O vacancy with added 2 H near the interface of HfO2 on Si(001), 0.3 Å into the amorphous HfO2 from interface 1, the upper (001) face of Si against HfO2 / HISS (remark: one site in one model; the defect moves or rebonds away from this site; a nearby site is lower; the passivant doesn't stay bonded at the defect; its depth differs with its charge; not checked against measurements) / binding energy (positive if bound) relative to 2 free H atoms (Fermi level at the VBM of Si) 6.57 eV / binding energy (positive if bound) relative to 2 free H atoms (Fermi level at mid-gap of Si) 5.15 eV
gaseous GeMe3(NCO), name: (isocyanato)trimethylgermane / ωB97M-V without VV10//ωB97X-D3(BJ) / permanent dipole moment 4.06 D
H-terminated Si(001)-(2×1) with one subsurface Ga atom directly below the reaction site, reaction H* + H* → H2(g) (recombinative desorption) at the two atoms of one dimer (Si-H and Si-H), 2.36 nm² cell / transition-state theory on HSE06-D3(BJ)//r2SCAN+rVV10 (remark: r2SCAN+rVV10 missed its lab check on barriers; its electronic state is in doubt) / log10(k/s⁻¹) at 400 °C -0.1 / log10(k/s⁻¹) at 600 °C 3.0 / log10(k/s⁻¹) at 800 °C 4.9 / log10(k/s⁻¹) at 1000 °C 6.2
H-adsorbed β-Ga₂O₃(010) (rearranged, initially bare, 14.6 atoms/nm²), 1.37 nm² cell / HSE06//r2SCAN+rVV10 (remark: a rebuilt layer, which a real surface needn't reach) / modification-induced vacuum level shift, measured against the potential deep inside the slab -1.94 eV
polar orthorhombic ZrO₂ (No. 29) with 3.12% of the anions replaced by N and 1.56% of the O sites vacant to balance charge, stress-free, Zr32O61N2 cell / HSE06 (remark: not checked against measurements) / mean high-frequency relative permittivity 4.76
Pca2₁ ZrO₂, (111) film at 0% biaxial strain / PBEsol (remark: not checked against measurements) / a lattice parameter 5.257 Å / lattice constant b 5.050 Å / cell length c 5.070 Å
zinc-blende Ge₀.₅Si₀.₅, P_Si center, ordered model, charge +1, no free-carrier scattering, 1e20 defects/cm³ / HSE06 (partly with r2SCAN force constants) + T-matrix and Boltzmann transport (remark: the same calculation in r2SCAN missed its lab check on dopants that give free carriers; the real, disordered material conducts heat much less well) / avg. phonon-defect scattering rate (ΔM only, f = 0.5 THz) 1.5e-05 ns⁻¹ / avg. phonon-defect scattering rate (ΔM only, f = 1 THz) 0.00025 ns⁻¹ / avg. phonon-defect scattering rate (ΔM only, f = 1.5 THz) 0.0015 ns⁻¹ / avg. phonon-defect scattering rate (ΔM only, f = 2 THz) 0.0060 ns⁻¹ / avg. phonon-defect scattering rate (ΔM only, f = 3 THz) 0.077 ns⁻¹ / avg. phonon-defect scattering rate (ΔM only, f = 4 THz) 0.081 ns⁻¹
reaction RhCp(CO)2* + O* → RhCp(CO)* + CO2* on Rh(111) / r2SCAN+rVV10//rev-vdW-DF2 (remark: the same calculation in rev-vdW-DF2 missed its lab check; a lower path, on which other bonds change too, may exist; the slab's lower magnetic state isn't used) / E_TS − E_IS, with the reactants adsorbed separately as the initial state 1.41 eV
layered hexagonal (held flat) Ga0.75Sc0.25N with In on 12.5% of the cation sites, stress-free, one quasi-random Ga30Sc12In6N48 cell / r2SCAN+rVV10 (remark: not checked against measurements) / total energy difference with respect to the wurtzite phase 247.5 meV per formula unit
bare CoSi2(111), ending in a Si-Co-Si trilayer, surface Co atom (bonded to 7 Si, and to N of the adsorbate; 0.2 Å below the adsorbate-free surface's top heavy atom) beside intact adsorbed N2, coverage 0.91 per nm² / RPBE ΔSCF on r2SCAN+rVV10 geometries (remark: its lab check passed, but had no case like this) / Co 2p3/2 core-level shift with respect to the substrate line 0.10 eV
gas-phase dissociation MoCpCl(CO) → MoCl(CO) + Cp / PBE0-D3(BJ)//ωB97X-D3(BJ) (remark: not checked against measurements) / bond dissociation energy D_0 3.72 eV
AlNi (Pm-3m, no. 221), Arᵢ diffusion / RPBE + harmonic transition-state theory on rescaled r2SCAN geometries and vibrations (remark: not checked against measurements; the small cell strains the interstitial, raising its energy; the small cell strains the saddle, raising its energy; most of the impurity would be trapped at vacancies, so a measured diffusivity would be lower) / base-10 logarithm of the diffusivity D (m²/s) at 100 °C -8.9 / base-10 logarithm of the diffusivity D (m²/s) at 400 °C -8.1 / base-10 logarithm of the diffusivity D (m²/s) at 800 °C -7.8 / activation energy for diffusion from the Arrhenius slope at 400 °C 0.13 eV / log10 of the diffusion pre-exponential factor D_0 (m²/s) at 400 °C -7.2